First-principles data

With r²SCAN, we obtain for CsNdTi2O6 in #123 an average volume per atom of 16.0 A^3/atom. With r²SCAN, we obtain for Rb3Mg(PH2)2(PO4) in P-1 an average volume per atom of 21.4 A^3/atom. Calculations on RbYO2 in #194 with r²SCAN yield an average volume per atom of 17.1 A^3/atom. Calculations on ZrFeAs in P-62m with r²SCAN yield an average volume per atom of 15.8 A^3/atom.